DFT results

At the r²SCAN+U level, MnCrO2(OH)2 (Pc) shows a calculated density of 4.46 g cm⁻³. According to PBE, K2Au2TeSe (P-62m) has a calculated density of 5.78 g cm⁻³, a formation energy with respect to competing phases of 25 meV/atom, a cohesion energy of 2.84 eV/atom and a total density of states (TDOS) at E_F of 0.019 per eV per atom. At the r²SCAN level, LaGdPdTe3 (Cmcm) shows a calculated density of 7.52 g cm⁻³, a formation energy with respect to competing phases of -10 meV/atom and a cohesion energy of 4.65 eV/atom. According to r²SCAN+U+rVV10, VOCl2 (Imm2) has a calculated density of 3.07 g cm⁻³ and a formation energy with respect to competing phases of -46 meV/atom. Experimentally, VOCl2 (Immm) has a density of 2.88 g/cm³ (293 K, pycnometry). According to r²SCAN, Sc2CoGe2 (C2/m) has a calculated density of 5.75 g cm⁻³, a formation energy with respect to competing phases of 5 meV/atom, a cohesion energy of 4.87 eV/atom and a total density of states (TDOS) at E_F of 0.57 per eV per atom. According to PBE, ordered Rb0.2Li0.8Br (P2_1) has a calculated density of 2.88 g cm⁻³, a formation energy with respect to competing phases of 19 meV/atom and a cohesion energy of 3.00 eV/atom. At the r²SCAN+U level, Co3TiO5 (C2) shows a calculated density of 5.45 g cm⁻³. According to r²SCAN+rVV10, rock-salt EuO has a calculated density of 8.82 g cm⁻³, a cohesion energy of 5.74 eV/atom and a total density of states (TDOS) at E_F of 0.51 per eV per atom. Experimentally, it has a density of 8.21 g/cm³. According to r²SCAN, K2WO4 (C2/m) has a calculated density of 4.23 g cm⁻³, a formation energy with respect to competing phases of -105 meV/atom and a cohesion energy of 5.38 eV/atom. Measurements on K2WO4 (C2/m) find a density of 4.208 g/cm³ (monoclinic). At the r²SCAN level, Tl3TaSe4 (I-43m) shows a calculated density of 7.27 g cm⁻³, a formation energy with respect to competing phases of -61 meV/atom and a cohesion energy of 3.75 eV/atom. According to r²SCAN, CsPt3Pb (P-3m1) (ISPIN = 1) has a calculated density of 8.69 g cm⁻³, a cohesion energy of 4.19 eV/atom and a total density of states (TDOS) at E_F of 0.91 per eV per atom. According to r²SCAN, Cs2Na(BF4)F2 (Amm2) has a calculated density of 3.97 g cm⁻³, a formation energy with respect to competing phases of 20 meV/atom and a cohesion energy of 4.49 eV/atom. At the r²SCAN level, Hf2Ni4Be13 (C2/m) shows a calculated density of 6.38 g cm⁻³, a formation energy with respect to competing phases of 21 meV/atom, a cohesion energy of 4.59 eV/atom and a total density of states (TDOS) at E_F of 0.30 per eV per atom. At the r²SCAN level, Li2MgSiO4 (I-4) shows a calculated density of 2.64 g cm⁻³, a formation energy with respect to competing phases of 23 meV/atom and a cohesion energy of 5.39 eV/atom. According to r²SCAN, Ba5Sb3As (P6_3/mcm) has a calculated density of 5.13 g cm⁻³, a formation energy with respect to competing phases of 125 meV/atom, a cohesion energy of 3.50 eV/atom and a total density of states (TDOS) at E_F of 0.59 per eV per atom. According to r²SCAN+U+rVV10, CoCr2Br6 (Pnnm) has a calculated density of 4.56 g cm⁻³. At the r²SCAN+U level, CoMnO3 (R3c) shows a calculated density of 5.62 g cm⁻³ and a formation energy with respect to competing phases of 76 meV/atom. According to r²SCAN+rVV10, TlHgBr3 (Pnma) has a calculated density of 7.00 g cm⁻³, a formation energy with respect to competing phases of -6 meV/atom and a cohesion energy of 2.23 eV/atom. At the PBE level, Gd4Ir7Si6 (Im-3m) shows a calculated density of 12.31 g cm⁻³, a formation energy with respect to competing phases of 72 meV/atom, a cohesion energy of 6.47 eV/atom and a total density of states (TDOS) at E_F of 0.48 per eV per atom. At the r²SCAN+rVV10 level, TaSe3 (P21/m) shows a calculated density of 7.94 g cm⁻³, a formation energy with respect to competing phases of -52 meV/atom, a cohesion energy of 4.87 eV/atom and a total density of states (TDOS) at E_F of 0.15 per eV per atom. At the PBE level, TaOs6Ir3 (P21/m) shows a calculated density of 21.58 g cm⁻³, a formation energy with respect to competing phases of 47 meV/atom, a cohesion energy of 8.29 eV/atom and a total density of states (TDOS) at E_F of 0.56 per eV per atom. At the r²SCAN+rVV10 level, RaAg4Sn2Sb2 (I4/mmm) shows a calculated density of 8.32 g cm⁻³, a cohesion energy of 3.18 eV/atom and a total density of states (TDOS) at E_F of 0.471 per eV per atom. According to r²SCAN+U, Cs2FeF6 (I4/mmm) has a calculated density of 4.01 g cm⁻³ and a formation energy with respect to competing phases of -35 meV/atom. At the r²SCAN+rVV10 level, anti-Ruddlesden-Popper Ca4P2O shows a calculated density of 2.64 g cm⁻³, a formation energy with respect to competing phases of -42 meV/atom and a cohesion energy of 4.62 eV/atom. At the r²SCAN+U level, Cu3Fe2CrO6 (C2/m) shows a calculated density of 5.53 g cm⁻³ and a formation energy with respect to competing phases of 6 meV/atom. According to r²SCAN+rVV10, KLi2(OH)3 (Ama2) has a calculated density of 2.09 g cm⁻³, a formation energy with respect to competing phases of 7 meV/atom and a cohesion energy of 3.82 eV/atom. According to r²SCAN+U, MnOs2O6 (R3) has a calculated density of 8.55 g cm⁻³. According to r²SCAN+D4, AgBiS2 (P-3m1) has a calculated density of 7.08 g cm⁻³. In experiments on AgBiS2 (matildite, P-3m1), the density is 6.99 g/cm³ (calculated from cell, X-ray). At the r²SCAN level, KTl (R32) shows a calculated density of 4.56 g cm⁻³, a formation energy with respect to competing phases of 56 meV/atom, a cohesion energy of 1.59 eV/atom and a total density of states (TDOS) at E_F of 0.40 per eV per atom. According to r²SCAN, CaHfO3 (R32) has a calculated density of 6.63 g cm⁻³, a formation energy with respect to competing phases of 87 meV/atom and a cohesion energy of 6.96 eV/atom. At the r²SCAN level, Ti2Fe5 (P6/mmm) shows a calculated density of 6.75 g cm⁻³, a formation energy with respect to competing phases of 89 meV/atom, a cohesion energy of 4.77 eV/atom and a total density of states (TDOS) at E_F of 0.49 per eV per atom. At the r²SCAN+D4 level, SiH3F (Cmc2_1) shows a calculated density of 1.25 g cm⁻³ and a formation energy with respect to competing phases of 40 meV/atom.